HfO2(-111) (monoclinic, hydroxylated, 2.3 terminal OH nm⁻² + 2.3 bridging OH nm⁻²), Hf atom (in C4H13HfN2O; bonded to O and 2 N, and to 2 O of the surface) of the adsorbed product of the step O-Hf(NMe2)3* + H2O → O-Hf(NMe2)2(OH)* + HNMe2 (earlier: Hf(NMe2)4 binds at O-H and loses NMe2 as HNMe2), θ = 0.76 nm⁻² | PBEsol ΔSCF on r2SCAN+rVV10 geometries (remark: its lab check passed, but had no case like this; the product may have lower forms; less sure for a transition metal in a compound) | Hf 4f7/2 relative binding energy (substrate line set to zero): -0.35 eV